## Ir(CH2CHCH2)2 adsorbed on Ir(111) precovered with 3.7 CH3C per nm², 1.61 nm² cell
rev-vdW-DF2 results
shortest Ir_ads–Ir_surf distance: 2.59 angstrom
smallest bond length between C of the adsorbate and Ir of the surface: 2.13 angstrom
longest C-C bond length in the adsorbate: 1.49 angstrom
longest intra-adsorbate Ir-C bond length: 2.16 angstrom

## IrF3 adsorbed on Al/Ir-terminated IrAl(110)
rev-vdW-DF2 results
shortest Ir_ads–Ir_surf distance: 2.56 angstrom
smallest bond length between Ir of the adsorbate and Al of the surface: 2.84 angstrom
smallest bond length between F of the adsorbate and Al of the surface: 1.82 angstrom
longest intra-adsorbate Ir-F bond length: 2.03 angstrom